Simulation summary

Compound  Space group  System  Method  Remark  Result
Sc2O  -  (101) film, about 12 Å thick  HISS+SOC  -  DOS near EF (about ±0.2 eV) 0.552 states/eV per atom
gallium monoselenide  -  S-for-Se substitution in a sheet, sublattice concentration 1/18  r2SCAN  -  cell length a 3.759 Å; separation of the outermost nuclei along the surface normal 4.798 Å; avg. dopant–NN distance (3 neighbors) 2.354 Å; relative variation of the area per atom -0.531 %
AuZn5 (010)  P21/m, monoclinic  12.0 Å slab  r2SCAN  -  surface energy σ 1.0 J/m^2
Ru2Ta (001)  I41/amd, tetragonal  18.0 Å slab  r2SCAN  -  surface energy σ 2.9 J/m^2
TiSn2PtSe8  P3m1  In substituting for Sn (site 1 of 2), 1 in 6  HSE06  doubtful: it includes the strain energy of another functional's geometry  substitutional energy 0.5 eV
CaRu4Sn6  I-42m, tetragonal  Bi-for-Sn substitution (site 1 of 2), sublattice concentration 1/18  vdW-DF3-opt1  doubtful: it includes the strain energy of another functional's geometry  substitutional energy 0.3 eV
Ba2MgF6  -  (100) film, about 8 Å thick (on the ordered crystal's own axes), with Cl for the outermost F  PBEsol  -  VBM depth below vacuum 7.1 eV
Ba2CuIrO6  I4/m, tetragonal  neutral Ba-site vacancy, relative to the pure elements, supercell of 30 atoms  r2SCAN  not the ground state; doubtful  formation energy E_f 8.6 eV
NbPV  P31m, trigonal  Mo-for-vanadium substitution, sublattice concentration 1/9  PET-OMat-S (machine-learned potential)  -  substitutional energy 0.5 eV
CoMn5 (100)  Cmmm, orthorhombic  5.2 Å slab  PBEsol+DMFT  -  largest long-lived d-shell local moment in the paramagnetic state 3.175 Bohr magnetons; largest instantaneous d-electron local moment 3.430 Bohr magnetons
Al5Rh  I4/mcm, tetragonal  neutral Al-site vacancy (9-fold site), 48-atom supercell, Al-rich conditions  HSE06  doubtful: it includes the strain energy of another functional's geometry  formation energy E_f 1.5 eV
Cd4Hg4TeS7  P1  -  PBEsol  -  excess enthalpy over a mechanical mixture of I-42d CdHgS2 and I-42d CdHgTe2 13.83 meV/atom